formula; space group; case; functional; remark; ionization potential [eV]
diamond-cubic Ge; Fd-3m; (1 1 1) surface plane, H-terminated 10.0 Å slab; DFT-r2SCAN; -; 4.66
monoclinic AlIn2PAs2; Cm; (0 1 0) surface plane, d_slab = 8.2 Å; RPBE; -; 5.07
diamond cubic Si; -; (0 0 1) surface plane, H-terminated 5.4 Å slab; DFT-PBE; -; 5.40
monoclinic MoWTe4; Cm; 2D sheet, 2L; vdW-DF-cx; doubtful; 4.77